orthorhombic CuTi4O2 (Cmcm)
functional: DFT-r2SCAN
density: 5.69 g/cm³
energy above competing phases: 50 meV/atom
cohesive energy: 5.71 eV/atom
states at Fermi level: 0.55 per eV per atom

Mg4MnB10 (P6/mmm)
functional: DFT-r2SCAN
density: 3.12 g/cm³
energy above competing phases: 26 meV/atom
cohesive energy: 5.01 eV/atom
states at Fermi level: 0.25 per eV per atom